crystal & system & theory & remark & result \\
\hline
dissociation step *CCHCHCHCC → *CCHCHCHC + *C on the (0001) facet of Ru & - & r²SCAN+rVV10//rev-vdW-DF2 & the same calculation in rev-vdW-DF2 missed its lab check & activation barrier from the adsorbed reactant 1.00 eV \\
Mo(CH$_2$CHCH$_2$)_ads → Mo_ads + CH$_2$CHCH$_2$_ads on molybdenum (321) & - & RPBE//rev-vdW-DF2 & the barrier may be too low, as DFT didn't follow the whole path & activation barrier from the adsorbed reactant 0.68 eV \\
bond cleavage in BH$_3$* to yield BH$_2$* and H* on Rh(111) with an acetylacetonate adlayer of 1.3 ligands nm⁻² & 1.57 nm² cell, acac: acetylacetonate & optB88-vdW//rev-vdW-DF2 & the same calculation in rev-vdW-DF2 missed its lab check on clean surfaces' barriers & activation barrier from the adsorbed reactant 0.07 eV \\
fragmentation of surface-bound SiClOCH(CH$_2$N(CH$_3$)$_2$)(CH$_3$) into SiCl and 1-dimethylamino-2-propanolate (dmap) adsorbates on NiSi$_2$(111) with silicon termination & dmap: 1-dimethylamino-2-propoxide & r²SCAN+rVV10//rev-vdW-DF2 & the same calculation in rev-vdW-DF2 missed its lab check & activation barrier from the adsorbed reactant 0.20 eV \\
the reaction CF2* → CF* + F* on Ir(211) & - & RPBE//rev-vdW-DF2 & - & activation barrier from the adsorbed reactant 0.76 eV \\
bromine transfer from adsorbed SiBrN(CH$_3$)$_2$ to the Si-terminated (10$\bar{1}$1) surface of hexagonal MoSi$_2$ to form adsorbed SiN(CH$_3$)$_2$ & - & optB88-vdW//rev-vdW-DF2 & the same calculation in rev-vdW-DF2 missed its lab check & activation barrier from the adsorbed reactant 0.49 eV \\
reaction cyclo[C(CCH$_2$)CCCHCH]* → CH$_2$CC(C)CHCHC* on Ni/Si-terminated NiSi(111) & - & RPBE//rev-vdW-DF2 & the surface itself rearranges; the barrier may be too low, as DFT didn't follow the whole path; a much lower path may exist & activation barrier from the adsorbed reactant 2.19 eV \\
direct dissociation of CN* to adsorbed C and adsorbed N over Co(0001) & - & rev-vdW-DF2 & this method missed its lab check & activation barrier from the adsorbed reactant 1.84 eV \\
the reaction cyclo[CH(SiI3)CHCHCHCH]* → cyclo[CH(SiI2)CHCHCHCH]* + I* on Si-terminated C49-TiSi2(021) (axes a < c < b) & - & optB88-vdW//rev-vdW-DF2 & the same calculation in rev-vdW-DF2 missed its lab check & activation barrier from the adsorbed reactant 0.49 eV; energy of the transition state relative to the gas-phase reactant -0.93 eV \\
formation of Al(N(CH$_3$)$_2$)3* and I* from Al(N(CH$_3$)$_2$)3I* on the Al$_3$Ta(110) slab terminated by Al atoms & - & rev-vdW-DF2 & this method missed its lab check & activation barrier from the adsorbed reactant 0.60 eV \\
AlH$_3$F* → AlH$_2$F* + H* on Al/Ir-terminated IrAl(110) & - & optB88-vdW//rev-vdW-DF2 & the same calculation in rev-vdW-DF2 missed its lab check; the barrier may be too low, as DFT didn't follow the whole path & activation barrier from the adsorbed reactant 0.21 eV \\
CH$_3$CH$_2$CH$_2$CH$_2$* → CH$_3$CH$_2$CH$_2$CH* + H* on Al/Rh-terminated RhAl(110) & - & optB88-vdW//rev-vdW-DF2 & the same calculation in rev-vdW-DF2 missed its lab check & activation barrier from the adsorbed reactant 0.79 eV \\